Computed values

tetragonal ThMo2Si2C (001) surface (P4/mmm) / r²SCAN / surface energy 1.8 J/m2
defect chalcopyrite HgGa2S4 / r2SCAN+rVV10 / modulus of elasticity in shear 23 GPa / E-modulus 60 GPa
triclinic LiC5H3O4N2·H2O (P1) / diffusion Monte Carlo on cohesion (with LDA's fixed nodes, against r2SCAN) / ΔE_coh (DMC − DFT) -0.03 eV atom⁻¹
tetragonal Ti5SnSb2 (I4/mcm) / r²SCAN / modulus of elasticity in shear 57 GPa / E-modulus 148 GPa
monoclinic WO(PO4) (C2/c) / the RPA on the spins' coupling (on r2SCAN+U's orbitals) / E_AFM − EFM (RPA) -11 meV per magnetic atom
orthorhombic NiB (Cmcm), compare: mixture / BEEF-vdW against the same mixture relaxed again / BEEF-vdW energy relative to the mixture of competing phases 4 meV atom⁻¹
trigonal Mg2GeO4 (P-3m1) / r²SCAN / density ρ 4.00 g/cm³ / energy above the lowest-energy combination of other phases 72 meV atom⁻¹ / atomization energy per atom 5.16 eV atom⁻¹; vs lab value: Mg2GeO4 (orthorhombic, Pnma): density 4.02 g/cm³
monazite-type CaSeO4 / r²SCAN / cell volume per atom 13 Å³/atom
orthorhombic TaMn2B4 (Immm), double counting: fixed, kelvin: 600 / r2SCAN+DMFT at 600 K with a fixed double counting, paramagnetic / energy gap from paramagnetic DMFT 0.0 eV / largest single-axis instantaneous local moment from dynamical mean-field theory 2.36 μ_B
D022 VPt3 (I4/mmm), (001) surface / r²SCAN / surface energy 2.0 J/m2
hexagonal ThCu2Sn (11-20) surface (P6_3/mmc) / r²SCAN / E_vac − EF 3.9 eV
Li4BaBi2 (R-3m) / HSE / computed bandgap energy 0.9 eV